Calculated properties

1. NaLa(CO₃)₂ [Pmc2₁]: GGA-PBE cell volume per atom 14.8 Å³/atom